Computed values

| compound | symmetry | system | theory | remark | result |
|---|---|---|---|---|---|
| triclinic Na<sub>2</sub>Ba<sub>2</sub>UO<sub>2</sub>S<sub>4</sub> | P-1 | chlorine atom occupying an oxygen lattice site (Cl<sub>O</sub>), site fraction 1/6 | DFT (r2SCAN) | doubtful: it includes the strain energy of another functional's geometry | ΔE<sub>sub</sub> 2.01 eV |
| monoclinic Ba<sub>2</sub>Bi<sub>2</sub>S<sub>5</sub> | C2/m | (100) surface plane, 11.8 Å thick film | HISS+SOC | - | calculated band gap 1.21 eV |
| monoclinic InSb<sub>5</sub>Se<sub>4</sub>Te<sub>5</sub> | Cm | - | HSE06+D3 | - | V/N 30.1 Å³ per atom |
| trigonal TiNb<sub>2</sub>Mo<sub>6</sub> | P-31m | - | DFT (LDA) | - | calculated band gap 0.00 eV |
| Zr2Co2Sn | Cmmm | - | hybrid DFT (HSE06) | - | calculated band gap 0.00 eV |
| cubic MnRhCoSi | F-43m | - | DFT (r2SCAN) | - | V/N 12.2 Å³ per atom |
| tetragonal Ca<sub>5</sub>Au<sub>4</sub>Ge | P4/mmm | (110) surface plane, 7.5 Å thick film | r2SCAN+SOC | doubtful: it includes the strain energy of another functional's geometry | E<sub>surf</sub> 0.71 J/m2 |
| triclinic Ta<sub>3</sub>NbC | P-1 | - | DFT (r2SCAN) | - | average DOS within approximately ±0.4 eV of the Fermi level 0.639 states/eV per atom |
| orthorhombic ZrCu<sub>4</sub>Al<sub>8</sub> | Immm | neutral vacant aluminum site (Vac<sub>Al</sub>) (site 3 of 4), calculated in a cell of 26 atoms | DFT-PBEsol | - | average DOS within approximately ±0.4 eV of the Fermi level 0.290 states/eV per atom |
| hexagonal LiBaP | P-6m2 | (11-20) surface plane, 8.7 Å thick film | DFT (r2SCAN) | - | valence band maximum below the vacuum level 2.69 eV |
| orthorhombic BeHgZnS<sub>3</sub> | Imm2 | - | hybrid DFT (HSE06) | - | a-axis lattice constant 3.750 Å; lattice constant b 3.758 Å; cell length c 16.72 Å |
| hexagonal ZrTiAs<sub>2</sub> | P6<sub>3</sub>mc | (11-20) surface plane, 5.5 Å thick film | DFT-PBEsol | - | work function φ 4.14 eV |
| tetragonal LaPtAuAl<sub>2</sub> | P4/nmm | - | DFT-PBEsol | - | average DOS within approximately ±0.2 eV of the Fermi level 0.642 states/eV per atom; Hill-averaged shear modulus G<sub>H</sub> 27.45 GPa; Young's modulus (Voigt–Reuss–Hill average) 76.35 GPa; single-crystal elastic constant C11 160.1 GPa; single-crystal elastic constant C12 77.48 GPa; single-crystal elastic constant C13 103.8 GPa |
| orthorhombic Ni<sub>8</sub>Sn<sub>2</sub>Sb | Immm | (001) surface plane, 10.9 Å thick film | PET-OMat-S (machine-learned potential) | - | E<sub>surf</sub> 1.77 J/m2 |
| triclinic RuCo<sub>3</sub>Ni<sub>2</sub>Cu<sub>2</sub> | P-1 | - | SevenNet-l3i5 (machine-learned potential) | - | polycrystalline transverse sound velocity 2.835 km s⁻¹; Debye temperature (elastic) 420.3 K |
| Nb2Ru7Al5 | P2/m | - | DFT-PBEsol | doubtful: the average over energy may be far from the value at the Fermi level itself, and can even change the other way | average DOS within approximately ±0.4 eV of the Fermi level 0.520 states/eV per atom |
| 3R-silver indium oxide | - | yttrium atom occupying an indium lattice site (Y<sub>In</sub>), site fraction 1/7 | TM | doubtful: it includes the strain energy of another functional's geometry | ΔE<sub>sub</sub> -4.42 eV |
| trigonal SnSi<sub>3</sub> | P3m1 | - | TM | - | average DOS within approximately ±0.4 eV of the Fermi level 0.087 states/eV per atom |
| TaGe | P213 | (001) surface, 7.6 Å film | hybrid DFT (HSE06) | - | average DOS within approximately ±0.2 eV of the Fermi level 0.347 states/eV per atom |
| Fe3PtPdNi11 | Pmm2 | Al substituting for Fe (site 1 of 3), 1 in 6 | r2SCAN+rVV10 | - | average DOS within approximately ±0.4 eV of the Fermi level 0.786 states/eV per atom; spin polarization P close to the Fermi level -62.33 %; total magnetic moment per cell 32.06 Bohr magnetons; maximum site-projected spin moment 3.260 Bohr magnetons |
| tetragonal Ag<sub>8</sub>Al | I4/mmm | (100) surface plane, 4.3 Å thick film | DFT (r2SCAN) | doubtful | work function φ 4.15 eV |
| orthorhombic Pd<sub>5</sub>Pt<sub>7</sub>Al<sub>4</sub> | Amm2 | - | DFT-PBEsol | - | enthalpy of formation -0.70 eV per atom |
| tetragonal Pd<sub>15</sub>CuIn<sub>4</sub> | P4/mmm | neutral vacant indium site (Vac<sub>In</sub>) (site 2 of 2), 40-atom supercell, referenced to the pure elements | SG4 | doubtful: it includes the strain energy of another functional's geometry | defect formation energy 3.91 eV |
| monoclinic YPd<sub>4</sub>Zn<sub>8</sub> | C2/m | - | AM05 | - | average DOS within approximately ±0.4 eV of the Fermi level 0.438 states/eV per atom |